Computed values

Within r²SCAN, the 237Np Mössbauer spectrum of Li4NpO5 (I4/m) is found to have a Np isomer shift relative to NpAl2 of -62 mm/s.
Na2 S6 Sn2 U1 (C2/m, monoclinic) was studied in r2SCAN+rVV10, where its mh* (∥ b) equals 0.80 m₀, its mh* (5° from a) equals 0.91 m₀ and its mh at 5° to the (001) plane normal equals 15 m₀.